Computed values

* (111) TiO$_2$ surface [P4$_2$/mnm, no. 136], rutile-type, 15.3 Å slab relaxed in a 1×1 cell, corrugated cut interlocking by 0.24 Å, O-terminated on both sides, one face, O atom 2.23 Å below the outermost atom: r²SCAN (remark: may depend on the slab's thickness; the clean faces are a reconstruction, which may need heat to form) atomic displacement along the outward surface normal from the bulk-truncated position 0.14 Å, in-plane shift Δr$_∥$ from the bulk lattice site 0.48 Å, Bader effective charge Q -1.17 e, closest O-Ti contact 1.872 Å